Computed values

Sn7Ge4Si (P3m1, #156)
functional: HSE06
DOS near E_F (about ±0.4 eV): 0.064 states/eV per atom

TiNb4Ge3 (I4/mcm, #140)
functional: vdW-DF3-opt2
DOS near E_F (about ±0.4 eV): 0.654 states/eV per atom

Y2ScTe2 (P4/mbm), Hf substituting for Y, 1 in 12
functional: AM05
DOS near E_F (about ±0.4 eV): 0.960 states/eV per atom

Hf4CuGaC2 (P-6m2, #187)
functional: HSE06
DOS near E_F (about ±0.4 eV): 0.397 states/eV per atom

Y3Pd12Ag (P4/mmm, #123)
functional: HSE06
DOS near E_F (about ±0.4 eV): 0.400 states/eV per atom

Sr4Au5Ge3 (Cm), Zn substituting for Au (site 4 of 5), 1 in 15
functional: SOGGA
DOS near E_F (about ±0.4 eV): 0.353 states/eV per atom

Hf5Si4 (P41212, #92), Ta substituting for Hf (6-fold site), substituted fraction x = 1/20
functional: r2SCAN
DOS near E_F (about ±0.4 eV): 0.449 states/eV per atom

Ag2CuAl2 (Imm2, #44), neutral antisite Al on the Cu sublattice, 35 atoms/cell
functional: BEEF-vdW
DOS near E_F (about ±0.4 eV): 0.301 states/eV per atom

Sc4AgZnGa2 (R-3m, #166), La substituting for Sc (8-fold site), substituted fraction x = 1/16
functional: r2SCAN
DOS near E_F (about ±0.4 eV): 0.676 states/eV per atom

CaLa3InSnGe4 (Pm)
functional: MS2
DOS near E_F (about ±0.4 eV): 0.431 states/eV per atom

HfZr2AuN (P4/mmm, #123)
functional: MS-PBEl
DOS near E_F (about ±0.4 eV): 0.603 states/eV per atom
ΔE_mix vs. Pm-3m Hf3AuN and Pm-3m Zr3AuN: 0.186 meV atom⁻¹

Hf2TiSe3Te3 (P3m1, #156), I substituting for Te (site 1 of 3), substituted fraction x = 1/12
functional: r2SCAN+D3(BJ)
DOS near E_F (about ±0.4 eV): 0.310 states/eV per atom

HfZr2W3N6 (P3, #143)
functional: BEEF-vdW
DOS near E_F (about ±0.4 eV): 0.178 states/eV per atom
ΔE_mix vs. P-6 HfWN2 and P-6 ZrWN2: 0.013 meV atom⁻¹

Si2C (I41/amd)
functional: LDA+SOC
DOS near E_F (about ±0.4 eV): 0.241 states/eV per atom

CaZnF5 (C2/c), Cd substituting for Zn, 1 in 4
functional: HSEsol
DOS near E_F (about ±0.4 eV): 0.340 states/eV per atom

NbMoCr4 (F-43m), W substituting for Mo, 1 in 4
functional: AM05
DOS near E_F (about ±0.4 eV): 1.290 states/eV per atom

Ru2Ir3Zn (P4/mmm)
functional: LDA
DOS near E_F (about ±0.4 eV): 0.783 states/eV per atom

TaNb4Se2S2 (C2/m), neutral Ta-on-Se antisite, 27-atom cell
functional: r2SCAN+SOC
DOS near E_F (about ±0.4 eV): 0.517 states/eV per atom

TiSnS3Se (Imm2, #44)
functional: r2SCAN+SOC
DOS near E_F (about ±0.4 eV): 0.146 states/eV per atom

Ni5Si2 (Cccm)
functional: HSE03
DOS near E_F (about ±0.4 eV): 0.360 states/eV per atom

K2AuBr4 (P4/mmm), Rb substituting for K, 1 in 8
functional: WC
DOS near E_F (about ±0.4 eV): 0.313 states/eV per atom

Y2PtSi3 (P6/mmm, #191)
functional: HSE06
DOS near E_F (about ±0.4 eV): 0.273 states/eV per atom

Sr6IrRh (Amm2, #38), neutral vacant Sr site (site 3 of 4), 24 atoms/cell
functional: r2SCAN
DOS near E_F (about ±0.4 eV): 0.571 states/eV per atom

Sr3Sn5 (Cmcm, #63), In substituting for Sn (11-fold site), substituted fraction x = 1/20
functional: PBEsol
DOS near E_F (about ±0.4 eV): 0.418 states/eV per atom